DFT results

Experiment gives bulk InGaO3 (β-Ga2O3 type, C2/m) a band gap of 3.3 eV (approximate). With GGA-PBE, we obtain for a (100) slab of monoclinic InGaO3 in C2/m, monoclinic (6.3-Å-thick slab) a calculated direct gap Eg,dir of 2.072 eV.
Calculations on a (110) slab of D1a MoNi4 (8.1-Å-thick slab) with WC yield a density of states N(E) averaged over approximately EF ± 0.2 eV of 1.315 states/eV per atom.